| compound | space group | case | theory | remark | result |
|---|---|---|---|---|---|
| 2H-MoSe₂ | P6₃/mmc, #194 | Sb_{Mo}, under +3% of biaxial strain in the (0001) plane, 1 in 8 | PBE+D3(BJ) | - | net magnetic moment of the simulation cell (spin only) 0.987 μ_B; largest local magnetic moment (spin contribution) 0.236 μ_B |
| AlBN2 | P3m1 | Ge substituting for Al, 1 in 9 | vdW-DF-C09 | doubtful: it includes the strain energy of another functional's geometry | substitution energy 5.18 eV |
| AgCl | - | (001) film, about 11 Å thick, with Na for the outermost Ag | LDA | - | EA 3.44 eV |
| MgSiO3 | R3c | (11-20) surface, 7.3 Å film | r²SCAN | - | EA 2.60 eV |